First-principles data

r2SCAN gives CaSO4 (P6422) an absolute value of the nuclear quadrupole coupling constant of sulfur of 0.432 MHz, a highest S NQR frequency of 0.237 MHz, an EFG tensor eigenvalue Vzz for O of 13.2 ×10²¹ V/m², a quadrupole asymmetry parameter for oxygen of 0.11, an absolute value of the nuclear quadrupole coupling constant of oxygen of 8.16 MHz and a highest O NQR frequency of 2.44 MHz. r2SCAN predicts that ZrInCoS3 (Cmcm) has an absolute value of the nuclear quadrupole coupling constant of indium of 34.6 MHz, a highest In NQR frequency of 5.72 MHz, an EFG tensor eigenvalue Vzz for Zr of 1.74 ×10²¹ V/m², a quadrupole asymmetry parameter for zirconium of 0.35, an absolute value of the nuclear quadrupole coupling constant of zirconium of 7.42 MHz and a highest Zr NQR frequency of 2.18 MHz. r2SCAN predicts that RuNiCaB2 (I-4m2) has an absolute value of the nuclear quadrupole coupling constant of nickel of 8.81 MHz, a highest Ni NQR frequency of 4.41 MHz, an EFG tensor eigenvalue Vzz for Ru of 9.33 ×10²¹ V/m², a quadrupole asymmetry parameter for ruthenium of 0.00, an absolute value of the nuclear quadrupole coupling constant of ruthenium of 104 MHz and a highest Ru NQR frequency of 31.1 MHz. r2SCAN+rVV10 gives SrCa2CdBr8 (P2/m) an absolute value of the nuclear quadrupole coupling constant of calcium of 0.567 MHz, a highest Ca NQR frequency of 0.118 MHz, an EFG tensor eigenvalue Vzz for Cd of 3.00 ×10²¹ V/m² and a quadrupole asymmetry parameter for cadmium of 0.10.